Simulation summary

DFT-LDA run on NbTa5 (Cmmm), on the lattice of NbMo5 finished: calculated energy band gap = 0.00 eV
LDA (VWN) run on tetragonal CuO₄Sn₃ (P4mm), +1.6% biaxial strain parallel to (001) finished: calculated energy band gap = 0.00 eV
GFN1-xTB (tight binding) run on brookite TiO2 (Pbca), -1.5% biaxial strain in the (001) plane finished: calculated energy band gap = 2.06 eV; vs observed: unstrained TiO2 (brookite, Pbca): band gap = 3.1 eV
r2SCAN meta-GGA run on rhombohedral BaTiO3 (R3m) finished: calculated energy band gap = 3.08 eV; vs observed: BaTiO3 (perovskite, P4mm): band gap = 3.3 eV (approximate)